* IrIn3 (space group P42/mnm), r2SCAN structure: r²SCAN + spin-orbit coupling + Boltzmann transport with a constant mean free path (remark: the same calculation in r2SCAN missed its lab check; the mean Hall coefficient's sign depends on the scattering that is assumed) ordinary weak-field Hall coefficient at 295 K (negative if electron-like) (field along a) 11.5 ×10⁻¹⁰ m³/C, ordinary weak-field Hall coefficient at 295 K (negative if electron-like) (field along c) -20.9 ×10⁻¹⁰ m³/C, ordinary weak-field Hall coefficient at 295 K (negative if electron-like) (averaged over directions) 0.705 ×10⁻¹⁰ m³/C
* tantalum monoboride (space group Cmcm, #63), (011) single crystal, transport along [100], fully diffuse surface scattering (p = 0): r²SCAN + a Boltzmann size-effect model (remark: not checked against measurements; its bulk resistivity comes from a calculation that missed its lab check) square-wire resistivity at 295 K (5 nm wide) 60.0 μΩ cm, square-wire resistivity at 295 K (10 nm wide) 35.7 μΩ cm, square-wire resistivity at 295 K (20 nm wide) 23.3 μΩ cm
* O-modified Cl:Si0.5Ge0.5(100)-(2×1) (1.6 O adsorbed per nm², initially one Cl per dimer atom), reaction H2O(g) → O(surface) + H2(g), A = 1.23 nm² per surface cell: rev-vdW-DF2//r²SCAN+rVV10 (remark: r2SCAN+rVV10 missed its lab check on metals; a rebuilt layer, which a real surface needn't reach; one random arrangement of the alloy) mean reaction energy (from zero up to this coverage) -1.09 eV
* F on O's site in amorphous In-Ga oxide (In:Ga = 3:1), at an O site originally bonded to Ga at 1.93 Å, In at 2.14 Å, In at 2.16 Å, In at 2.27 Å, Fermi level at the conduction band minimum, against ½F2 and ½O2: HISS (remark: a learned potential made the glass; not checked against measurements; one site in one model) formation energy (charge +1) -0.51 eV, formation energy (charge -1) 1.23 eV
* diamond (carbon), F(C), charge -2, spin 1/2, about Cs symmetry, nucleus: C with 4 C at 1.53 to 1.55 Å, 3.7 Å from the atom with the most spin: hybrid DFT (HSE06) principal ¹³C hyperfine value (smallest in size) 11.1 MHz, principal ¹³C hyperfine value (middle in size) 11.1 MHz, principal ¹³C hyperfine value (largest in size) 13.4 MHz, core-polarization part of the isotropic ¹³C hyperfine coupling -0.29 MHz
* low-density amorphous InGaZnO4 (4.75 g/cm³), O atom (neighbours Zn at 1.93 Å (which has 3 O), In at 2.09 Å (4 O), In at 2.09 Å (5 O); 2.86 Å from the defect) at an O vacancy holding one H (charge +1; as H on metal; the missing O was bonded to 2 In, 1 Ga and 1 Zn; nearest metals Zn at 2.1 Å, Ga at 2.2 Å, In at 2.6 Å, In at 2.7 Å and Ga at 3.3 Å): HSE06 ΔSCF on r²SCAN geometries (remark: not checked against measurements; a learned potential made the glass; without the cell's charged background, about 0.2 eV higher per unit of positive charge) core-level O 1s binding-energy shift (relative to its element's mean in the defect-free film) 0.61 eV
* substrate-free HfO2 film 3 cation layers thick, cut parallel to the (101) plane of the tetragonal P42/nmc crystal, each surface loses 4 O per 45 Å² cell and gains 2 F per O lost, hkl referred to a 3.6 × 3.6 × 5.2 Å cell: one-shot HSE06 on r²SCAN+rVV10 orbitals and geometries (remark: this method missed its lab check; it may have no barrier to the lower form; only metastable; the k-mesh can miss a band edge) ionisation energy (from the bulk band edge, mean of both faces) 11.27 eV
* α-As2Te3 (space group C2/m), interstitial B: hybrid DFT (HSE06) (remark: this charge state isn't settled) distance from the B atom to its nearest neighbour, As (charge +3) 2.04 Å, distance from the B atom to its nearest neighbour, As (charge +1) 2.04 Å, distance from the B atom to its nearest neighbour, As (charge -2) 2.09 Å